First-principles data

elementary step *HfNCl → *HfCl + *N on the Hf/N-terminated (100) facet of HfN
functional: rev-vdW-DF2
remark: this method missed its lab check
barrier height from the adsorbed reactant to the transition state: 3.22 eV

free-standing (011) slab of monoclinic (P21/c) Hf0.5Zr0.5O2 with 8 cation layers, Hf/Zr alternating plane by plane, after adsorption of 1 NH3 per side per 38 Å² cell
functional: one-shot HSE06 on r2SCAN+rVV10 orbitals and geometries
remark: not checked against measurements; sensitive to the arrangement of H; the k-mesh can miss a band edge
ionization potential (IP) at the face with the higher vacuum level: 6.68 eV
ionization energy (IE) on the side with the lower vacuum energy: 6.65 eV
electron affinity of the surface with the higher vacuum level: 1.32 eV
electron affinity (E_vac − E_C), lower-E_vac surface: 1.29 eV
computed energy gap (counting any surface states): 5.4 eV